Simulation summary

We ran PBEsol on Sr2HfTiO6 in Fm-3m (remark: doubtful: the cell and its end members may not have kept one structure) and found that its energy of mixing from SrTiO3 and SrHfO3 in the Pm-3m structure is 3.910 meV/atom.